Computed values

crystal & symmetry & case & method & result \\
\hline
MgIrPtZn & F-43m, no. 216 & - & PBEsol & density of states within about 0.2 eV of the Fermi level 0.280 states/eV per atom; mean Fermi velocity 8.881 10⁵ m/s; shear modulus (Hill average) 78.37 GPa; Young's modulus (Hill average) 205.6 GPa; elastic constant C11 242.0 GPa; elastic constant C12 152.3 GPa \\
WVS₃Te & P3m1 & - & HSE06+D3(BJ) & net moment 0.17 μB per atom \\
RbLiPtF6 & P312 & - & SevenNet-0 (machine-learned potential) & bulk modulus 26 GPa \\
MoSnS2Se2 & Pm & - & rev-vdW-DF2 & lowest optical phonon at the zone centre (negative if imaginary) 68.05 cm⁻¹ \\
NaLiPbGeS$_{4}$ & I-4, no. 82 & - & PBE0 & highest zone-centre vibration of the computed cell 397.5 cm⁻¹ \\
KCa$_{4}$Sb$_{3}$ & P4/mmm, no. 123 & - & r2SCAN & hole mass (harmonic mean over directions) 0.339 m_e \\
Sr$_{2}$MnMgO$_{2}$Se$_{2}$ & Cm, no. 8 & - & PET-OMat-S (machine-learned potential) & shear modulus (Hill average) 24.95 GPa; Young's modulus (Hill average) 64.72 GPa; highest zone-centre vibration of the computed cell 613.9 cm⁻¹; Poisson's ratio (Hill average) 0.297; longitudinal speed of sound in a polycrystal 4.580 km/s; transverse speed of sound in a polycrystal 2.461 km/s \\
Ba$_{4}$O$_{3}$ & P-43m, no. 215 & (111) biaxial strain, ε$_{∥}$ = +3.6%, ε$_{⊥}$ = 0 & r2SCAN & energy relative to the unstrained cell 19.07 meV/atom; mean in-plane stress, positive in tension 2.477 GPa \\